Simulation summary

InPt2Y2 (Immm, No. 71) was studied in BEEF-vdW, where its E_f equals -0.99 eV per atom.
Within TPSS, Pd2Yb (Fd-3m, No. 227) (remark: doubtful: it includes the strain energy of another functional's geometry) is found to have an E_f of -0.82 eV per atom.
In2Cu4Ni5Sb (P3m1, No. 156) was studied in MACE-MPA-0 (machine-learned potential), where its E_f equals 0.04 eV per atom.
Within vdW-DF-cx, Cd3Sn2S3Se2 (R3m, No. 160) (remark: doubtful: it includes the strain energy of another functional's geometry) is found to have an E_f of -0.49 eV per atom.
C10H6Cl2N2O4 (P-1, No. 2) was studied in mBEEF (remark: doubtful: it includes the strain energy of another functional's geometry), where its E_f equals -0.34 eV per atom.
Au2SiSe3 (Cmc21, No. 36) was studied in r2SCAN, where its E_f equals -0.25 eV per atom.
In2Ag3 (P-3m1, No. 164) was studied in PBEsol, where its E_f equals -0.02 eV per atom.
LaRu2Zn2C (P4/mmm) was studied in PET-OMat-S (machine-learned potential), where its E_f equals -0.30 eV per atom.
Within SCAN+rVV10, In2Al6As7P (P3m1) is found to have an E_f of -0.50 eV per atom.
α-InCuSe2 was studied in PBEsol, where its E_f equals -0.34 eV per atom. As measured, it has a formation enthalpy of -200 kJ/mol, or -0.52 eV/atom.
Zr3YN4 (P63/mmc, No. 194) was studied in PET-OMAD-S (machine-learned potential), where its E_f equals -1.95 eV per atom.
CoKO2 (P63/mmc, No. 194) was studied in RPA@r²SCAN (remark: doubtful: it includes the strain energy of another functional's geometry), where its E_f equals -1.36 eV per atom.
Li3Ni7 (C2/m, No. 12) was studied in LDA (remark: doubtful: it includes the strain energy of another functional's geometry), where its E_f equals 0.06 eV per atom.
Within PBEsol, Sr3Ca3Zn2 (P2/m) is found to have an E_f of -0.08 eV per atom.
Within MS2, NiCo2HfSi5 (P3m1, No. 156) (remark: doubtful: it includes the strain energy of another functional's geometry) is found to have an E_f of -0.33 eV per atom.
Within mBEEF, Ge7S6Se (R-3, No. 148) (remark: doubtful: it includes the strain energy of another functional's geometry) is found to have an E_f of -0.09 eV per atom.
CrRu2Pt6 (C2/m) was studied in r²SCAN+rVV10 (remark: not the ground state; doubtful: it includes the strain energy of another functional's geometry), where its E_f equals -0.04 eV per atom.
Within r2SCAN, AuNaO2 (Cmcm, No. 63) (remark: doubtful: it includes the strain energy of another functional's geometry) is found to have an E_f of -0.89 eV per atom.
PbGe3Te4 (Pm-3m, No. 221) was studied in r2SCAN, where its E_f equals -0.06 eV per atom.
Ti2CrSiC4 (P3m1, No. 156) was studied in r2SCAN, where its E_f equals -0.13 eV per atom.
TaScPb2O6 (P4/mmm, No. 123) was studied in PBEsol, where its E_f equals -2.41 eV per atom.
Within PBEsol, Mg3Au4Co (I4/mmm, No. 139) is found to have an E_f of -0.36 eV per atom.
VIn2F6 (C2/m, No. 12) was studied in PBEsol, where its E_f equals -2.30 eV per atom.
CaSrB4C4 (P4/mcc, No. 124) was studied in PET-OMAD-S (machine-learned potential), where its E_f equals -0.33 eV per atom.